Simulation summary

Within PBEsol on HSE06 geometries, a hydrogen interstitial in sinoite (N2OSi2) (charge 0, spin 1/2, about Cs symmetry, nucleus: Si with 1 O at 1.62 Å and 3 N at 1.72 to 1.73 Å, 2.87 Å from the atom with the most spin, mean of 2 alike) (remark: this charge is never the stable one) is found to have a N↑ − N↓ in the atom's Voronoi cell of 0.000 electrons.
The reaction [C2H5O]* + Ru(EtCp)2 → EtCp* + [C2H5O]Ru(EtCp) (Ru(EtCp)2 = bis(ethylcyclopentadienyl)ruthenium) at a full inhibitor layer of ethanol (bound by EtOH → C2H5O* + ½ H2; 5.4 per nm²) on bare Co(0001) (1.47 nm² cell, gas at 10 Pa) was studied in transition-state theory on r2SCAN+rVV10 (remark: not checked against measurements; a higher saddle may lie on the way; an inhibitor lifts off the surface, over an unknown barrier; an unconfirmed saddle; with estimated vibrations), where its log10 of net reaction events per site per second at 150 °C, disregarding competing reactions equals -35.1, its log10 of net reaction events per site per second at 250 °C, disregarding competing reactions equals -28.6 and its log10 of net reaction events per site per second at 350 °C, disregarding competing reactions equals -24.2.
Within ωB97X-D3(BJ), gaseous SiH2ICH2CHCH2 is found to have a dipole moment μ of 1.73 D.
The reaction AcOH → OAc* + H* (by O-H scission; AcOH = acetic acid) on native oxide of tungsten, modeled as amorphous WO3 with 4.1 OH per nm² (slab cell with a surface area of 1.46 nm²) was studied in rev-vdW-DF2//r2SCAN+rVV10 (remark: r2SCAN+rVV10 missed its lab check on barriers; a higher saddle may lie on the way; an unconfirmed saddle; one patch of a glass that a learned potential made), where its activation energy from the adsorbed state equals 0.86 eV and its ETS − E(separated reactants) equals -0.18 eV.